DFT results

| Formula | Theory | Remark | log₁₀ of the unimolecular rate constant k_uni (s⁻¹) at 300 °C in 100 Pa of N2 |
|---|---|---|---|
| the gas-phase reaction Al(C2H5)2Br → AlH(C2H5)Br + C2H4 | transition-state theory on ωB97M(2)//PBE0-D3(BJ) with Lindemann falloff | the same calculation in ωB97M-V missed its lab check on main-group rates | -0.5 |